Computed values

amorphous Y2O3, reaction Y-O + NH3 → Y-NH2 + H-O of one molecule with one Y-O bond, at one 2.44 Å bond picked as typical, with the attacked Y bonded to 6 O, and the leaving O to 4 Y at angles of 100°, 106° and 142° to the bond, before the molecule comes; r2SCAN+rVV10 (remark: a learned potential made the glass); QTAIM charge of the attacked Y center: 2.21 e; Bader charge of the leaving oxygen: -1.47 e